Simulation summary

- amorphous In-Ga mixed oxide with a molar In-to-Ga ratio of 1:1, In atom (bonded to 6 O at 2.10 to 2.55 Å), defect-free, quenched sample 4: HSE06 on r2SCAN geometries (remark: such values missed their lab check, which had only other elements; a learned potential made the glass; the sign means little, as η is near 1) ¹¹⁵In quadrupolar coupling constant C_Q 149 MHz
- amorphous InGaZnO4 (a-InGaZnO4), In atom (bonded to 6 O at 2.07 to 2.37 Å), defect-free, quenched sample 4: r2SCAN (remark: such values missed their lab check, which had only other elements; a learned potential made the glass) ¹¹⁵In quadrupolar coupling constant C_Q -109 MHz, EFG tensor asymmetry 0.43
- amorphous In-Ga-Zn-O (In:Ga:Zn = 4:2:3), In atom (bonded to 5 O at 2.06 to 2.26 Å), defect-free, quenched sample 3: LAK on r2SCAN geometries (remark: such values missed their lab check, which had only other elements; a learned potential made the glass) ¹¹⁵In quadrupolar coupling constant C_Q -204 MHz
- amorphous In-Ga-Zn-O (In:Ga:Zn = 3:1:1), In atom (bonded to 6 O at 2.09 to 2.57 Å), defect-free, quenched sample 3: HSE06 on r2SCAN geometries (remark: such values missed their lab check, which had only other elements; a learned potential made the glass) ¹¹⁵In quadrupolar coupling constant C_Q 103 MHz
- amorphous In-Ga-Zn-O (In:Ga:Zn = 2:1:1), In atom (bonded to 6 O; to 5 O without the defect; 3.84 Å from the defect) at interstitial H (charge -1; as H on metal; nearest metals Ga at 1.5 Å, In at 2.3 Å, In at 2.9 Å, In at 3.1 Å and In at 3.3 Å): r2SCAN (remark: such values missed their lab check, which had only other elements; a learned potential made the glass; usually not the lowest form at this charge; includes a lasting rearrangement of the glass) ¹¹⁵In quadrupolar coupling constant C_Q -162 MHz, EFG tensor asymmetry 0.34
- amorphous In-Ga-Zn-O (In:Ga:Zn = 3:1:2), In atom (bonded to 4 O and 1 H; to 5 O without the defect; 2.02 Å from the defect) at an O vacancy holding two H (charge 0; as two H on metals; the missing O was bonded to 4 In; nearest metals In at 1.9 Å, In at 2.2 Å, In at 2.4 Å, In at 2.4 Å and Ga at 3.4 Å): HSE06 on r2SCAN geometries (remark: such values missed their lab check, which had only other elements; a learned potential made the glass) ¹¹⁵In quadrupolar coupling constant C_Q 248 MHz
- amorphous In-Ga-Zn-O (In:Ga:Zn = 4:1:1), In atom (with a share of the trapped electrons; neighbours O at 2.10, 2.11, 2.11, 2.15 and 2.53 Å; nearest metal In at 2.88 Å; 6.21 Å from the defect) at interstitial H (charge -1; as a hydroxyl; nearest metals Zn at 2.2 Å, In at 2.4 Å, In at 2.6 Å, Ga at 2.7 Å and Zn at 3.2 Å): HSE06 on r2SCAN geometries (remark: such values missed their lab check, which had only other elements; a learned potential made the glass; the structure isn't a minimum in HSE06; metals trap two of the electrons, and in HSE06 such forms are almost never as stable as charge +1; includes a lasting rearrangement of the glass) ¹¹⁵In quadrupolar coupling constant C_Q 230 MHz, EFG tensor asymmetry 0.39
- amorphous In-Ga-Zn-O (In:Ga:Zn = 1:1:4), In atom (bonded to 5 O; 3.62 Å from the defect) at interstitial H (charge -1; as a hydroxyl; nearest metals Zn at 2.3 Å, In at 2.6 Å, Ga at 2.7 Å, In at 2.8 Å and Ga at 2.8 Å): LAK on r2SCAN geometries (remark: such values missed their lab check, which had only other elements; a learned potential made the glass; it may ionize in a larger cell; metals trap two of the electrons, and in HSE06 such forms are almost never as stable as charge +1) ¹¹⁵In quadrupolar coupling constant C_Q 226 MHz
- amorphous In-Ga oxide (In:Ga = 3:1), In atom (bonded to 5 O; to 6 O without the defect; 2.66 Å from the defect) at an O vacancy (charge +2; the missing O was bonded to 3 In and 1 Ga; nearest metals In at 2.4 Å, In at 2.4 Å, In at 2.7 Å, Ga at 3.0 Å and Ga at 3.5 Å): r2SCAN (remark: such values missed their lab check, which had only other elements; a learned potential made the glass; includes a lasting rearrangement of the glass) ¹¹⁵In quadrupolar coupling constant C_Q -267 MHz, EFG tensor asymmetry 0.87
- amorphous In-Ga-Zn oxide (In:Ga:Zn = 10:1:1), In atom (bonded to 5 O; 2.85 Å from the defect) at an O vacancy holding two H (charge +2; as one H on metal and a hydroxyl; the missing O was bonded to 2 In, 1 Ga and 1 Zn; nearest metals In at 2.1 Å, Zn at 2.2 Å, In at 2.2 Å, Ga at 2.4 Å and Ga at 3.7 Å): LAK on r2SCAN geometries (remark: such values missed their lab check, which had only other elements; a learned potential made the glass) ¹¹⁵In quadrupolar coupling constant C_Q -214 MHz
- amorphous In2O3 (a-In2O3), In atom (bonded to 5 O at 2.09 to 2.41 Å), defect-free, quenched sample 2: HSE06 on r2SCAN geometries (remark: such values missed their lab check, which had only other elements; a learned potential made the glass; the sign means little, as η is near 1) ¹¹⁵In quadrupolar coupling constant C_Q 170 MHz
- amorphous In-Zn mixed oxide with a molar In-to-Zn ratio of 1:1, In atom (bonded to 5 O; 3.92 Å from the defect) at an O vacancy holding one H (charge -1; as H on metal; the missing O was bonded to 2 In and 1 Zn; nearest metals In at 1.6 Å, In at 1.8 Å, Zn at 2.3 Å, In at 3.2 Å and In at 3.3 Å): LAK on r2SCAN geometries (remark: such values missed their lab check, which had only other elements; a learned potential made the glass; the structure isn't a minimum in HSE06; it may ionize in a larger cell; metals trap two of the electrons, and in HSE06 such forms are almost never as stable as charge +1) ¹¹⁵In quadrupolar coupling constant C_Q -200 MHz
- amorphous In-Ga-Zn oxide (In:Ga:Zn = 1:1:2), In atom (bonded to 5 O; 3.43 Å from the defect) at an O vacancy (charge 0; the missing O was bonded to 1 In and 2 Zn; nearest metals In at 1.8 Å, Zn at 1.8 Å, Zn at 2.2 Å, Zn at 2.8 Å and In at 3.4 Å): HSE06 on r2SCAN geometries (remark: such values missed their lab check, which had only other elements; a learned potential made the glass) ¹¹⁵In quadrupolar coupling constant C_Q 355 MHz
- amorphous In-Ga-Zn-O (In:Ga:Zn = 2:1:3), In atom (bonded to 6 O at 2.11 to 2.46 Å), defect-free, quenched sample 1: LAK on r2SCAN geometries (remark: such values missed their lab check, which had only other elements; a learned potential made the glass) ¹¹⁵In quadrupolar coupling constant C_Q -132 MHz
- amorphous In-Ga-Zn-O (In:Ga:Zn = 2:2:1), In atom (bonded to 6 O; 2.87 Å from the defect) at interstitial H (charge -1; as a hydroxyl; nearest metals Ga at 2.3 Å, In at 2.5 Å, In at 2.7 Å, In at 2.9 Å and Zn at 3.2 Å): LAK on r2SCAN geometries (remark: such values missed their lab check, which had only other elements; a learned potential made the glass; metals trap two of the electrons, and in HSE06 such forms are almost never as stable as charge +1) ¹¹⁵In quadrupolar coupling constant C_Q 150 MHz